DFT results

At the PET-MAD-S 1.6 (machine-learned potential) level, F6KNRb2 (space group Fm-3m, cubic) shows a vL (polycrystal) of 4.392 km s⁻¹, a polycrystalline shear wave velocity of 2.318 km s⁻¹ and an elastic-constant Debye temperature TD of 307.2 K. At the r²SCAN level, double perovskite BiBr6Cs2Na shows a Voigt–Reuss–Hill shear modulus of 9.41 GPa, a polycrystalline Young's modulus (Hill) of 23.94 GPa, a stiffness matrix element C11 of 36.74 GPa, a stiffness matrix element C12 of 7.90 GPa and a stiffness matrix element C44 of 7.02 GPa. At the MACE-MPA-0 (machine-learned potential) level, Cl10LiNaSn4 (space group I422, tetragonal) shows a V/N of 28 Å^3/atom. At the r²SCAN+rVV10 level, NaLi2WO4 (space group I-42m) shows a D(E) averaged from about 0.2 eV below to about 0.2 eV above EF of 0.526 states/eV per atom. According to MACE-MPA-0 (machine-learned potential), Co2MnNi9 (space group I4/mmm, tetragonal) (I4/mmm order with 56% unlike pairs) has an E_form of 0.0 eV per atom. When Ne (fcc, Fm-3m) is measured, the band gap is 21.7 eV. At the evGW0@r²SCAN level, Ne (space group Im-3m) shows a calculated lowest direct band-gap energy E_dir of 20.55 eV. At the N12 level, Hg2Pb2S5Sn (space group R3m, rhombohedral) (remark: doubtful: it includes the strain energy of another functional's geometry) shows an E_form of -0.2 eV per atom. At the PET-MAD-S 1.6 (machine-learned potential) level, Al4Ga2InP10Sc3 (space group C2, monoclinic) shows a lowest optical phonon frequency at Γ (imaginary shown as negative) of 49.73 cm-1. At the TASK level, S2Se4Sn2Ta (space group C2/m, monoclinic) (+2.25% shear strain between [010] and [100]) shows a calculated band-gap energy of 0.0 eV. At the OFR2 level, W (space group Pm-3n) (-1% uniaxial strain along [111]) (remark: doubtful: the average over energy may be far from the value at the Fermi level itself, and can even change the other way) shows a D(E) averaged from about 0.2 eV below to about 0.2 eV above EF of 0.352 states/eV per atom. At the HSE06 level, Cu2MgY (space group Fm-3m, cubic) shows a D(E) averaged from about 0.2 eV below to about 0.2 eV above EF of 0.712 states/eV per atom and a mean carrier speed at the Fermi energy of 5.406 10⁵ m/s. According to r²SCAN+rVV10, AlCeNi (space group P-62m, hexagonal) has a V/N of 18 Å^3/atom. According to r²SCAN, Ag2Pd5Sb (space group I4/mmm, tetragonal) has a V/N of 16 Å^3/atom. At the TASK level, alpha-silver gallate shows an effective mass of electrons of 0.38 mₑ. At the LAK level, InN4ScY2 (space group C2, monoclinic) (remark: doubtful: it includes the strain energy of another functional's geometry) shows an energy relative to the Pmmm ordering of -17.48 meV/atom. At the PBEsol+DMFT level, Ni4Rh (space group I4/mmm, tetragonal) shows a largest lasting magnetic moment of any d shell in the paramagnetic regime of 0.329 μ_B, an instantaneous d-shell moment (maximum over sites) of 1.268 μ_B and a quasiparticle mass renormalization of 2.043. At the BEEF-vdW level, AlHf5Rh4 (space group P4/mmm, tetragonal) (at 4.5 GPa) shows a calculated band-gap energy of 0.0 eV. At the WC level, Al2FeRh (space group P4/mmm, tetragonal) (on the lattice of FeCoAl2) shows a D(E) averaged from about 0.2 eV below to about 0.2 eV above EF of 0.683 states/eV per atom, a mean carrier speed at the Fermi energy of 3.274 10⁵ m/s, a near-EF spin polarization of -21.74 % and a largest on-site spin moment of 0.174 μ_B. According to GGA-PBEsol, Hf2Ni4Ru3 (space group C2/m, monoclinic) has a D_calc of 11.91 g/cc, a mean NN distance of 2.478 angstrom, an a-axis length of 4.865 angstrom, a unit-cell edge length b of 8.486 angstrom, a unit cell dimension c of 6.321 angstrom and a β (conventional cell) of 107.0 deg. According to SOGGA11, YTiTaO6 (space group P-31c) has an orientationally averaged effective hole mass (harmonic average) of 2.240 mₑ, a Voigt–Reuss–Hill shear modulus of 64.17 GPa, a polycrystalline Young's modulus (Hill) of 167.1 GPa, a stiffness matrix element C11 of 278.5 GPa and a stiffness matrix element C12 of 119.8 GPa. At the r²SCAN level, GeRh4Sc2Zn (space group R-3m, rhombohedral) shows a V/N of 15 Å^3/atom. According to r²SCAN, GeIn2MgO5 (space group P3m1, trigonal) has a calculated band-gap energy of 1.4 eV. According to EAM (force field), Al3Ni4W (space group I4/mmm, tetragonal) (+1% uniaxial strain along [001]) has an E(ε) − E(0) of 0.173 meV/atom and a uniaxial stress (+ tensile, − compressive) of 0.412 GPa. At the HSE06 level, BaCu2GeSn (space group I4mm, tetragonal) (+1.2% biaxial strain in the (001) plane) shows a V/N of 22 Å^3/atom. According to GGA-PBEsol, Cd3Zn8 (space group C2/m, monoclinic) (on the lattice of Au3Zn8) has a mean NN distance of 2.706 angstrom and an average nearest-neighbor distance at the 12-coordinate Cd site of 2.749 angstrom. At the v2-sregTM level, Ir3Se2Te4 (space group C2/m, monoclinic) (+1.5% uniaxial strain along [100]) shows a D(E) averaged from about 0.2 eV below to about 0.2 eV above EF of 0.184 states/eV per atom. At the r²SCAN+D3(BJ) level, S2Se6Sn3Ta (space group P3m1, trigonal) (at 3 GPa) shows an a-axis length of 3.665 angstrom, a unit cell dimension c of 23.41 angstrom, a D_calc of 6.555 g/cc, a mean NN distance of 2.617 angstrom, a shortest bond length from Sn to its first coordination sphere of 2.569 angstrom and a first-shell Sn bond distance (max.) of 2.662 angstrom. According to GGA-PBEsol, alpha′-Ag3In (remark: without LO-TO splitting) has a maximum zone-center phonon frequency (no LO-TO splitting) of 157 cm-1. At the MACE-MPA-0 (machine-learned potential) level, rocksalt barium monosulfide (+0.8% biaxial strain in the (111) plane) shows an E(ε) − E(0) of 1.029 meV/atom and a mean in-plane stress (negative in compression) of 0.607 GPa. At the WC level, Cd2O8Pd2Pt (space group C2/m, monoclinic) shows a V/N of 13 Å^3/atom. At the r²SCAN+rVV10 level, C20H10N2 (space group P-1, triclinic) (at 6 GPa) (remark: doubtful) shows an orientationally averaged effective hole mass (harmonic average) of 2.043 mₑ. According to PBEsol+DMFT, Co4GaGe2Li (space group P4/mmm, tetragonal) has a calculated band-gap energy of 0.0 eV.